First-principles data

corundum (Al2O3), complex of a Si atom occupying an Al lattice site and a Cl atom occupying an O lattice site, charge -1, spin 1/2, about C1 symmetry, nucleus: O with 3 Al at 1.82 to 1.88 Å and 1 Si at 2.03 Å, 2.03 Å from the atom with the most spin by HSE06 → ¹⁷O HFC principal value A_ii (lowest in magnitude) -32.4 MHz, intermediate-magnitude principal value of the ¹⁷O hyperfine tensor -32.9 MHz, ¹⁷O HFC principal value A_ii (greatest in magnitude) -58.1 MHz, core-polarization contribution to the ¹⁷O isotropic hyperfine coupling constant 5.70 MHz
gaseous zirconium tetrafluoride (ZrF4), F atom (bonded to Zr; one of 4 alike), isolated molecule by all-electron r²SCAN ΔSCF on r²SCAN+rVV10 geometries (remark: its lab check passed, but lacked some of these elements) → F 1s binding energy minus that of F bonded to H in gaseous HF -1.86 eV
N on Si's site with added H near the interface of nitrided SiO2 on 4H-SiC(11-20), 2.3 Å into the 4H-SiC from interface 1 by HISS (remark: one site in one model; a metastable level in HSE06; the passivant doesn't stay bonded at the defect; includes a wider rearrangement of the stack; its depth differs with its charge; the same calculation in HSE06 missed its lab check) → E_t − E_v (+2/+1), 4H-SiC 1.48 eV, E_t − E_v (+1/0), 4H-SiC 0.87 eV
interstitial C beneath the Ni-terminated (100) surface of δ-Ni2Si, axes b < a < c, 1.9 C atoms/nm², most stable site up to 2.15 Å deep by rev-vdW-DF2 → wavenumber ν̃ of the lowest of three localised carbon vibrations in a static lattice 333 1/cm, C vibrational frequency (second highest of three modes, frozen lattice) 386 1/cm, C local vibrational mode (LVM) frequency, highest of three, host frozen 509 1/cm
the reaction HCOOH* → CHOH* + O* on Ru(0001) precovered with 3.1 Me-amd per nm², 1.59 nm² cell, Me-amd: N,N'-dimethylacetamidinate by rev-vdW-DF2 (remark: not checked against measurements; an adsorbed state may be short-lived) → ΔE_rxn (species adsorbed separately) -0.65 eV
baddeleyite-type HfO2, complex of a W atom occupying a Hf lattice site and a C atom occupying an O lattice site, charge -2, spin 1, on the O site with 4 Hf at a mean 2.20 Å, about C1 symmetry, nucleus: Hf with 6 O at 2.06 to 2.28 Å and 1 C at 2.17 Å, 3.24 Å from the atom with the most spin by r²SCAN on HSE06 geometries (remark: hardly checked against measurements for such a metal; the isotropic part lacks core polarization) → Hf-177 isotropic HFCC 14.9 MHz, ¹⁷⁷Hf dipolar HFC A_dip (A∥ = A_iso + 2A_dip) 0.66 MHz
diamond(100)-(2×1), with one H on each dimer atom, after adsorbing 2.0 HCl per nm², removal of one surface atom as CCl2(g), 1.01 nm² cell by rev-vdW-DF2//r²SCAN+rVV10 (remark: not checked against measurements; a rebuilt layer, which a real surface needn't reach; an upper bound) → ΔE_rem (minimum over sites found, any ligands supplied by the surface) 5.97 eV
Si-I, complex of substitutional Te and substitutional In, charge 0, spin 1/2, about C3v symmetry, nucleus: In with 3 Si at 2.50 Å and 1 Te at 2.85 Å, part of the defect, 4.35 Å from the atom with the most spin by r²SCAN on HSE06 geometries (remark: the cell is far too small for this state; the isotropic part lacks core polarization; in a test radical the isotropic part was over 25% off the all-electron value) → A_iso(¹¹⁵In) 41.4 MHz, axial hyperfine parameter b for indium-115 (with A∥ = a + 2b) 3.68 MHz
amorphous In-Ga-Zn oxide (In:Ga:Zn = 1:1:2), O atom (bonded to 1 In and 3 Zn; 2.78 Å from the defect) at an O vacancy holding two H (charge 0; as two H on metals; the missing O was bonded to 2 In and 2 Zn; nearest metals Zn at 1.8 Å, In at 2.2 Å, In at 2.4 Å, Zn at 2.6 Å and Ga at 3.3 Å) by LAK on r²SCAN geometries (remark: such values missed their lab check; a learned potential made the glass) → C_Q(¹⁷O) 2.85 MHz
β-Si3N4(0001) with 6.0 NH2/nm² and 6.0 NH/nm², band of the antisymmetric C-H stretch of CH3 bonded to C (2 modes per cell) at the reacting site after the step N-H* + Ru(EtCp)(dmpd) → N-Ru(EtCp)* + Hdmpd (dmpd = 2,4-dimethylpentadienyl), 1.5 nm² cell by rev-vdW-DF2 (remark: the product may have lower forms) → average bond length for the stretching mode 1.102 Å
monoclinic ZrO2 (space group P2_1/c, #14), complex of a N atom occupying an O lattice site and a C atom occupying an O lattice site, charge +2, spin 1/2, on the O site with 3 Zr at a mean 2.09 Å and the O site with 3 Zr at a mean 2.09 Å, about C1 symmetry, nucleus: O with 3 Zr at 2.08 to 2.18 Å, 2.64 Å from the atom with the most spin by HSE06 → ¹⁷O A_iso -1.29 MHz, axial component of the ¹⁷O hyperfine tensor, (A∥ − A_iso)/2 -2.33 MHz, nuclear quadrupole coupling constant of ¹⁷O 0.78 MHz, quadrupolar asymmetry parameter η_Q 0.71, ∫(ρ↑ − ρ↓) dV over the atom's Voronoi cell 0.017 electrons, p-projected spin magnetization within the atom's PAW sphere 0.010 electrons
(101) surface of α-cristobalite SiO2 with 4.9 Q³ silanols/nm², band of the antisymmetric deformation of CH3 bonded to O (4 modes per cell) at the reacting site after the step O-Hf(OMe)3* + H2S → O-Hf(OMe)2(SH)* + MeOH (earlier: Hf(OMe)4 monomer binds at O-H and loses OMe as MeOH), 1.6 nm² cell by r²SCAN+rVV10 (remark: such values missed their lab check in r2SCAN+rVV10; the product may have lower forms) → harmonic vibrational frequency of the band's lowest mode 1484 1/cm, highest harmonic normal-mode frequency within the band 1490 1/cm